Computed values

Formula & Symmetry & Case & Theory & Remark & Result \\
\hline
rutile TiO2 & P4_2/mnm & carbon atom occupying an oxygen lattice site (CO) & r²SCAN with HSE06 band edges & further charges may be stable & emission FWHM at 300 K for hole capture in charge state -2 0.55 eV \\
Ga3Sr3SbSi2O14 & P321 & germanium atom occupying an antimony lattice site (GeSb) & r²SCAN with HSE06 band edges & further charges may be stable & emission bandwidth at 300 K for electron capture by a center of charge 0 0.78 eV \\
VMgCuO4 & Cmcm & magnesium-on-vanadium antisite (Mg_V) & r²SCAN with HSE06 band edges & further charges may be stable & emission FWHM at 300 K for hole capture in charge state -2 0.30 eV \\
B1 MgO & - & carbon atom occupying an oxygen lattice site (CO) & r²SCAN with HSE06 band edges & - & emission FWHM at 300 K for hole capture in charge state -1 0.71 eV \\
Al2Ca3P4 & C2/c & carbon atom occupying a phosphorus lattice site (CP), Wyckoff site 8f, x = 0.16, y = 0.09, z = 0.94 & r²SCAN with HSE06 band edges & - & emission bandwidth at 300 K for electron capture by a center of charge 0 0.38 eV \\
AlLa3O6 & Cmc2_1 & oxygen vacancy (VO), site 8b, x/a = 0.16, y/b = 0.01, z/c = 0.27 & r²SCAN with HSE06 band edges & - & emission FWHM at 300 K for hole capture in charge state +1 0.57 eV \\
Y2O4 & C2/m & yttrium vacancy (VY) & r²SCAN with HSE06 band edges & further charges may be stable & emission bandwidth at 300 K for electron capture by a center of charge -2 0.83 eV \\
ordered Ga0.2Al0.8P & Imm2 & phosphorus-on-aluminum antisite (PAl), crystallographic site 4d, (x, y, z) = (0, 0.4, 0) & r²SCAN with HSE06 band edges & - & emission FWHM at 300 K for hole capture in charge state +1 0.29 eV \\
Ta3LaO9 & Pnma & oxygen interstitial (O_i) & r²SCAN with HSE06 band edges & - & emission bandwidth at 300 K for electron capture by a center of charge +1 0.69 eV \\
Mg2P2Se6 & R-3 & As on Se's site & r²SCAN+rVV10 with HSE06 band edges & - & emission bandwidth at 300 K for electron capture by a center of charge 0 0.36 eV \\
HfMg2O4 & C2/m & nitrogen atom occupying an oxygen lattice site (NO), lattice site 4i, frac. coords [0.45, 0, 0.21] & r²SCAN with HSE06 band edges & - & emission bandwidth at 300 K for electron capture by a center of charge 0 0.77 eV \\
CoMgBO4 & Pnma & aluminum atom occupying a magnesium lattice site (AlMg) & r²SCAN with HSE06 band edges & - & emission FWHM at 300 K for hole capture in charge state 0 0.48 eV \\